formula; symmetry; case; method; result
Sc6Sb3AsSe2; C2/m, No. 12; -; DFT-r2SCAN; N(E) within ~0.4 eV of E_F 0.395 states/eV per atom
Mn2AlB2 MAB phase; Cmmm, No. 65; Mg_Al defect, 1 in 5; r²SCAN+rVV10; "N(E) within ~0.4 eV of E_F 0.347 states/eV per atom; spin polarization ratio near the Fermi energy 25.44 %; total spin magnetic moment of the cell 3.978 μB; largest atomic spin magnetic moment 0.983 μB"
layered perovskite Sr2RuO4; -; Bi_Ru defect, 1 in 5; vdW-DF3-opt1; N(E) within ~0.4 eV of E_F 0.406 states/eV per atom
Ti5NbRu6; Immm, No. 71; Vac_Ti[0] defect (site 2 of 3), 24-atom cell; DFT-PBEsol; N(E) within ~0.4 eV of E_F 0.355 states/eV per atom